Simulation summary

When the ligand transfer F* + Htfac → tfac* + HF (tfac = trifluoroacetylacetonate), which hands tfac to a top Li atom (originally bonded to 5 F) on LiF (100) surface (cell area 1.18 nm²) is calculated with rev-vdW-DF2//r2SCAN+rVV10 (remark: r2SCAN+rVV10 missed its lab check on barriers; a higher saddle may lie on the way; a lower path may exist; includes a rearrangement after desorption; the barrier may be largely the molecule's release from another site; the saddle may be that of another motion), the overall energy barrier, desorption included (largest energy rise from any state to any later state) is 1.85 eV.
We ran BEEF-vdW on rescaled rev-vdW-DF2 geometries on outward diffusion of N at the ferromagnetic Co(0001) surface (N overlayer of areal density 10.5 nm⁻² (5 atoms per cell), most weakly held atom rising from its optimal site 2.15 to 4.3 Å beneath the surface to its optimal site no more than 2.15 Å beneath it, remainder left adsorbed) (remark: not checked against measurements) and found that its overall energy barrier without zero-point correction is 1.21 eV.
When the reaction Si-H* + Sn(iPr)(NMe2)3 → Si-Sn(iPr)(NMe2)2* + HNMe2 (ligand exchange on a hydrogen-ended surface) on Si(100)-2×1 slab with the dangling bond of every dimer atom saturated by one H (simulation cell of area 1.18 nm²) is calculated with HSE06-D3(BJ)//r2SCAN+rVV10 (remark: not checked against measurements; includes a rearrangement after desorption), the overall activation energy (maximum energy increase from any state to any later state, including desorption) is 0.38 eV.
We ran RPBE//r2SCAN+rVV10 on the reaction O-TiCl3* + H2O → O-TiCl2(OH)* + HCl (co-reactant's ligand exchange; following O-H* + TiCl4 → O-TiCl3* + HCl; the grafted Ti is bonded to two O of the surface) on hydroxylated m-HfO$_{2}$(-111) with 2.3 terminal and 2.3 bridging OH per nm² (simulation cell of area 1.31 nm²) (remark: r2SCAN+rVV10 missed its lab check on barriers; a higher saddle may lie on the way; the barrier may be largely the molecule's release from another site; the path ends above the lowest product, and the step's own rise may be far lower; the saddle covers only part of the step) and found that its overall activation energy (maximum energy increase from any state to any later state, including desorption) is 1.13 eV.
We ran BEEF-vdW on rescaled rev-vdW-DF2 geometries on inward diffusion of S at the Cu(100) surface (1.7 S atoms/nm², from its most stable site on the surface to that 2.15 to 4.3 Å deep) (remark: not checked against measurements; the saddle leads to a state with a displaced host atom) and found that its overall energy barrier without zero-point correction is 3.90 eV.
We ran r2SCAN+rVV10 on the reaction N-H* + TiBr4 → N-TiBr3* + HBr (first ligand exchange) on NH-terminated TiN(111) with NH at every N site of the next layer (surface supercell of 0.93 nm²) (remark: this method missed its lab check on barriers; a higher saddle may lie on the way; a lower path may exist; the path ends above the lowest product, and the step's own rise may be far lower) and found that its overall activation energy, largest rise from any state to a later one, with desorption included is 1.10 eV.
When the ligand transfer F* + Al(CH3)2(OCH3) → OCH3* + AlF(CH3)2, which hands OCH3 to a top Zr atom (originally bonded to 6 F) on β-ZrF4(100) (1.54 nm² cell) is calculated with RPBE//r2SCAN+rVV10 (remark: r2SCAN+rVV10 missed its lab check on barriers; a higher saddle may lie on the way; a lower path may exist; a more strongly bound state lies off this path), the overall energy barrier, desorption included (largest energy rise from any state to any later state) is 0.60 eV.
When the reaction N-H* + HfCl4 → N-HfCl3* + HCl (first ligand exchange) on β-phase Si$_{3}$N$_{4}$(0001) with surface group densities of 6.0 nm⁻² (NH$_{2}$) and 6.0 nm⁻² (NH) (surface supercell of 1.50 nm²) is calculated with ωB97M-V//r2SCAN+rVV10 (remark: r2SCAN+rVV10 missed its lab check on barriers; a higher saddle may lie on the way; a lower path may exist; the path ends above the lowest product, and the step's own rise may be far lower), the overall activation energy, largest rise from any state to a later one, with desorption included is 1.01 eV.
When chlorine ingress at the Co/Si-terminated (110) face of CoSi$_{2}$ (1.2 Cl atoms per nm², from the lowest-energy adsorption site to the lowest-energy subsurface site at depth ≤ 2.15 Å) is calculated with RPBE on rescaled rev-vdW-DF2 geometries (remark: not checked against measurements; a lower route may have been missed; the saddle leads to a state with a displaced host atom), the overall energy barrier without zero-point correction is 6.45 eV.
When inward H transport at the ε-TaN(10-11) surface terminated by N (1.2 H atoms per nm², from the lowest-energy adsorption site to the lowest-energy subsurface site at depth ≤ 2.15 Å) is calculated with rev-vdW-DF2 (remark: not checked against measurements), the overall energy barrier without zero-point correction is 1.35 eV, the change in the energy barrier on including zero-point energy is 0.02 eV and the pre-exponential factor k$_{0}$ of the rate coefficient at 300 °C is 8.9e+12 s⁻¹.
When outward migration of fluorine at the Si/Ti-terminated (0001) surface of Ti$_{5}$Si$_{3}$ (F overlayer of areal density 4.2 nm⁻² (2 atoms per cell), most weakly held atom rising from its optimal site 2.15 to 4.3 Å beneath the surface to its optimal site no more than 2.15 Å beneath it, remainder left adsorbed) is calculated with RPBE on rescaled rev-vdW-DF2 geometries (remark: not checked against measurements), the overall energy barrier without zero-point correction is 2.02 eV.
When the etch step *ReBr3 + *Br → ReBr4(g) (the Re is an adatom, and takes Br from the terrace) on Re(0001) whose terrace holds 3.8 Br atoms per nm² (cell area 1.05 nm²) is calculated with RPBE//r2SCAN+rVV10 (remark: not checked against measurements; other bonds change too; the open-shell product is less sure), the overall energy barrier, desorption included (largest energy rise from any state to any later state) is 3.77 eV.